DFT results

We ran r²SCAN shifted to the HSE06 gap with spin–orbit coupling on Tl2PbSiTe4 (I-42m) and found that its ordinary refractive index at 589 nm is 3.98 and its refractive index at 589 nm for light polarized along c is 4.65.
We ran r²SCAN shifted to the HSE06 gap on RbLaF4 (Pnma) and found that its refractive index along the a axis at 589 nm is 1.52, its index of refraction for b-polarized light (589 nm) is 1.53 and its refractive index at 589 nm for light polarized along c is 1.52.
When Ag2MgF4 (I4/mmm) is calculated with r²SCAN shifted to the HSE06 gap, the ordinary refractive index at 589 nm is 1.66 and the refractive index at 589 nm for light polarized along c is 1.63.
We ran r²SCAN+rVV10 shifted to the HSE06 gap on CsSrDyCl6 (P312) and found that its ordinary refractive index at 589 nm is 1.62 and its refractive index at 589 nm for light polarized along c is 1.61.
We ran r²SCAN+U shifted to the HSE06 gap on NpV2O6 (C2/m) and found that its index of refraction for b-polarized light (589 nm) is 2.50, its principal refractive index at 589 nm (axis inclined 31° to c) is 2.52 and its index of refraction at 32° to the a-axis for a wavelength of 589 nm is 3.03.
We ran r²SCAN shifted to the HSE06 gap on Rb2LaGaO4 (I-4) and found that its ordinary refractive index at 589 nm is 1.78 and its refractive index at 589 nm for light polarized along c is 1.75.
We ran r²SCAN+rVV10 shifted to the HSE06 gap on CuGeO3 (C2/m) and found that its index of refraction at 28° to the a-axis for a wavelength of 589 nm is 1.84, its principal refractive index at 589 nm (axis inclined 40° to c) is 1.95 and its index of refraction for b-polarized light (589 nm) is 2.05.
We ran r²SCAN+rVV10 shifted to the HSE06 gap on CsGdCl4 (P-1) and found that its principal refractive index at 589 nm (28° from b) is 1.71, its index of refraction at 39° to the a-axis for a wavelength of 589 nm is 1.73 and its index of refraction at 589 nm almost perpendicular to the ab-plane is 1.74.